Simulation summary

Calculations on W4Mo4Cr (010) in Fmmm (14.0 Å film) with r2SCAN meta-GGA yield an average nearest-neighbor distance of 2.589 Å, a geometric slab thickness excluding atomic radii of 12.31 Å and a shortest interatomic distance of 2.329 Å. With MS-PBEl, we obtain for a neutral O interstitial in Nb4Cr4CN3 in Amm2 (24-atom cell) a density of states within about 0.4 eV of the Fermi energy of 0.346 states/eV per atom. With r2SCAN meta-GGA, we obtain for In substituting for Cd (site 6 of 7) in Cd7S2Te5 in R3m (1 in 21) a unit-cell edge length a of 4.515 Å, a lattice parameter c of 77.43 Å, an average distance from the dopant site to its 4 nearest neighbors of 2.781 Å and a change in average atomic volume of 0.915 %. Calculations on a sheet of SiP in R3m (4 layers) with rVV10 yield an electron band mass of 0.26 m0. Calculations on Mg3IrAu2 (110) in P4/mmm (13.4 Å film) with r2SCAN meta-GGA yield a surface energy γ of 1.29 J m-2. Calculations on Fe substituting for Co (site 1 of 3) in UCo3 in C2/m (1 in 27) with rVV10 (remark: doubtful: it includes the strain energy of another functional's geometry) yield a substitution energy E_sub of 0.24 eV. Calculations on IrPTe in Pmn2_1 with DFT (PBEsol) yield a mean atomic volume of 19.0 Å3/atom. Calculations on a neutral Hg vacancy in Rb2PdHg2Cl8 in C2/m (26-atom cell, from the pure elements) with rMS-RPBEl (remark: doubtful: it includes the strain energy of another functional's geometry) yield an E_form of 1.04 eV. Calculations on Sb substituting for Si in Mg2SiO4 in P-3m1 (1 in 6) with DFT (PBEsol) yield a total magnetic moment per cell of 1 μB and a max. atomic spin moment ms of 0.228 μB. Calculations on chalcopyrite GaAs0.5Sb0.5 with HSE06 hybrid DFT yield a unit-cell edge length a of 5.910 Å, a lattice parameter c of 11.78 Å, a ρ of 5.427 g/cm^3, an average nearest-neighbor distance of 2.517 Å and a shortest interatomic distance of 2.476 Å. Calculations on NbMnIrAl (110) in F-43m (10.7 Å film) with HISS yield a valence band maximum below the vacuum level of 5.05 eV. With r2SCAN meta-GGA, we obtain for YbFeGe (010) in C2/m (8.2 Å film) a total magnetic moment per atom of 0.87 μ_B/atom.